DFT results

a-InGaZnO4 at a low density of 5.53 g/cm³, O atom (bonded to 1 In and 3 Zn at 1.93 to 2.11 Å), quenched, defect-free, sample ID 4 by HSE06 on r2SCAN geometries (remark: such values missed their lab check; a learned potential made the glass) → C_Q (e²qQ/h) of ¹⁷O 2.10 MHz